DFT results

Formula & Space group & Method & Remark & Mixing energy relative to InGaSSe and InAlSSe in the Pm structure [meV atom⁻¹] \\
\hline
In$_{4}$Al$_{3}$GaS$_{4}$Se$_{4}$ & Pm & r²SCAN+D4 & doubtful: it includes the strain energy of another functional's geometry & -2.724 \\
In2AlGaS2Se2 & Pm & r²SCAN+D4 & doubtful: it includes the strain energy of another functional's geometry & -13.35 \\